rearranged form of bare C54-TiSi2(001), after adsorbing 11.5 H per nm², surface area of 1.57 nm² per cell / r2SCAN+rVV10 (remark: a rebuilt layer, which a real surface needn't reach; from a provisional projection) / mean ICOHP before surface modification of the Ti–Si and Ti–Ti backbonds that stay unbroken (surface Ti that binds 2 of the added H atoms): -1.89 eV / mean ICOHP of the unbroken Ti–Si and Ti–Ti backbonds after surface modification (surface Ti bound to 2 of the added H atoms): -1.58 eV